Calculated properties

TiSi₂ deposited by thermal ALD (TiF₄ pulse, then SiHCl₃ pulse, then H₂ pulse) on Si/Ti-terminated C54-TiSi₂(131) (axes a < b < c), doses: 10 Pa for 2 s then 100 Pa for 10 s then 100 Pa for 10 s, with 5 s purges / a mean-field microkinetic model on rev-vdW-DF2 (worse than guessing on published processes) (remark: this model missed its lab check; some by-products' volatility is assumed; no growth of TiSi2; that may be false, as this functional puts deposition too far uphill) / net Si growth per cycle (200 °C) 0.00 atoms/nm² / net Ti growth per cycle (200 °C) 0.00 atoms/nm²
thermal ALD of TiSi on Si-terminated TiSi(210) (axes b < c < a) from Ti(CH3)2Cp2, then Si3H8, doses: 10 Pa for 2 s then 100 Pa for 10 s, with 5 s purges / a mean-field microkinetic model on RPBE//rev-vdW-DF2 (worse than guessing on published processes) (remark: this model missed its lab check; growth from the precursor alone may be false; the model has no sink for the precursor's carbon, so any that stays limits growth; no growth of TiSi; that may be false, as this functional puts deposition too far uphill) / net Si growth per cycle (400 °C) 0.00 atoms/nm² / net Ti growth per cycle (400 °C) 0.00 atoms/nm²
thermal ALD of Ti₅Si₃ on Si/Ti-terminated Ti₅Si₃(0001) using TiI₄ and then SiH₂I₂, doses: 10 Pa for 2 s then 100 Pa for 10 s, with 5 s purges / a mean-field microkinetic model on optB88-vdW//rev-vdW-DF2 (worse than guessing on published processes) (remark: this model missed its lab check; etching; that may be false, as this functional puts deposition too far uphill) / net Si growth per cycle (300 °C) -1.4 atoms/nm² / net Ti growth per cycle (300 °C) -2.2 atoms/nm²